Computed values

When cubic PaKO₃ [Pm3̄m] is calculated with r2SCAN meta-GGA, the calculated band gap is 3.43 eV.

We ran HSEsol on hexagonal MgNaSb [P6₃/mmc] and found that its calculated band gap is 0.36 eV.

When orthorhombic BiLiO₂ [Ibam] is calculated with r2SCANh, the calculated band gap is 3.45 eV.

We ran HSE06 hybrid DFT on cubic ThNaCsF₆ [F4̄3m] and found that its calculated band gap is 8.71 eV.

When monoclinic Lu₂BaTe₄ [C2/m] is calculated with HSE06 hybrid DFT, the calculated band gap is 1.50 eV.

When hexagonal HgRbF₃ [P6₃/mmc] is calculated with r2SCAN+rVV10, the calculated band gap is 2.62 eV.

When CsTaSe5 [C2] is calculated with r2SCAN+rVV10, the calculated band gap is 0.40 eV.

We ran HSE06 hybrid DFT on triclinic Se₆Br₃Cl [P1] and found that its calculated band gap is 1.61 eV.

When CsGaO2 [I-42d] is calculated with HSE06 hybrid DFT, the calculated band gap is 4.95 eV.

When monoclinic Al₂SeS₂ [C2/c] is calculated with HSE06 hybrid DFT, the calculated band gap is 2.90 eV.

When monoclinic strontium iodide [C2/m] is calculated with HSE06 hybrid DFT, the calculated band gap is 5.03 eV.

We ran DFT (PBE) on orthorhombic BaTeS₃ [Pnma] and found that its calculated band gap is 1.91 eV.